Simulation summary

Formula & Symmetry & System & Method & Remark & Calculated minimum vertical band gap [eV] & lab value \\
\hline
AlBNAs & Cm & (010) surface, 5.3 Å film & DFT (LDA) & - & 1.283 & - \\
AsCd₂Cl(112̄0) & P3m1 & 4.5 Å film & PBE+D3(BJ) & - & 2.094 & - \\
C₂SiZr(112̄0) & R3m & 6.6 Å film & hybrid DFT (HSE06) & - & 1.619 & - \\
SSb₂SeTe & R3m & nanosheet, 1 layer & PBE+D3(BJ) & - & 1.112 & - \\
ordered Cd₀.₈Zn₀.₂Te & Imm2 & - & HSE06@PBE & - & 1.325 & Cd0.8Zn0.2Te (alloy, F-43m): optical gap = 1.57 eV (300 K, transmission cut-on energy, optical transmission) \\
Se₂SnZn & R3m & nanosheet, 2 layers & r2SCAN+D3(BJ) & - & 0.853 & - \\
MoSSe & P3̄m1 & nanosheet, 4 layers & HSE06@PBE & - & 2.216 & - \\
As₃GaIn₂(100) & I4̄m2 & 4.2 Å film & DFT (PBEsol) & - & 1.139 & - \\
Al₂NP(112̄0) & R3m & 5.2 Å film & RPBE & - & 0.801 & - \\
HfSiO4 & I41/amd & (110) surface, 9.2 Å film & DFT (LDA) & - & 4.502 & - \\
GaIn₂N₃ & I4̄m2 & - & SCAN & - & 0.146 & - \\
CdHgTe₃Zn(100) & Imm2 & 9.0 Å film & HSE06@PBE & - & 1.823 & - \\
CsO₂Sb & C2/c & - & HSE06@PBE & - & 3.448 & - \\
Sn2AsBr & Pmn21 & sheet, 2 layers & hybrid DFT (HSE06) & - & 1.260 & - \\
MgO₆Sn₅ & Cm & nanosheet, 2 layers & HSE03 & - & 2.041 & - \\
CdAs & Pbca & (010) surface, 7.8 Å film & HSE06@PBE & - & 1.183 & - \\
S₈SnTi₂Zr & P2 & - & hybrid DFT (HSE06) & doubtful: the cell's symmetry or starting geometry may have kept it from a lower structure & 0.871 & - \\
4H-SeZn & - & - & DFT (r2SCAN) & - & 1.897 & SeZn (F-43m): band gap = 2.7 eV (p-type) \\
SSeSn & P6₃mc & nanosheet, 2 layers & HSE06@PBE & - & 1.850 & - \\
InGaSe2 & P-3m1 & - & HSE06@PBE & - & 1.072 & - \\
ordered Sn₀.₂₅Si₀.₇₅(112̄0) & P3m1 & 12.2 Å film, hydrogen-capped & hybrid DFT (HSE06) & - & 1.944 & - \\
monoclinic AlNbO₄(001) & C2/m & 6.2 Å film & HSE06@PBE & - & 5.789 & - \\
Ba3P4 & Fdd2 & (010) surface, 18.3 Å film & PBE+D4 & - & 0.505 & - \\
As₂GaIn₂P(112̄0) & P3m1 & 8.4 Å film & DFT (r2SCAN) & - & 1.329 & - \\
AlSb(110) & - & 19.8 Å film & DFT (PBE) & - & 1.286 & bulk AlSb (zincblende, F-43m): smallest direct gap = 2.32 eV (77 K, optical) \\
Bi₂GeTe₄ & R3̄m & nanosheet, 1 layer & HSE03 & - & 1.303 & bulk Bi2GeTe4 (R-3m): band gap = 0.18 eV \\
HfSSe & P2/m & nanosheet, 2 layers & PBE+D3(BJ) & - & 0.613 & - \\
CdPbSTe & R3m & - & DFT (PBEsol) & - & 0.823 & - \\
Cd₃S₂Se(112̄0) & P3m1 & 8.5 Å film & DFT (r2SCAN) & - & 1.947 & - \\
AgNO2 & Imm2 & - & GLLB-SC & - & 2.899 & - \\
BiS₃Sb & R3m & nanosheet, 2 layers & HSE06@PBE & - & 1.075 & - \\
BiSbTe₃ & P2₁/m & - & HSE06@PBE & - & 0.607 & - \\